| Crystal | Case | Functional | Shortest intracluster Sn–Sn distance [Å] | Minimum distance to surface O atoms [Å] | net atomic charge summed over the cluster, Bader method [e] | net spin magnetization of the cluster by Hirshfeld partitioning [μB] | Adhesion energy from a single-point free-cluster reference at the supported geometry (positive if bound) [eV] |
|---|---|---|---|---|---|---|---|
| 5-atom cluster of tin on an α-cristobalite SiO2(101) slab terminated with 4.9 single silanols nm⁻² | lowest heaped or upright form | r2SCAN+rVV10 | 2.80 | 2.97 | 0.14 | 0.0 | 0.65 |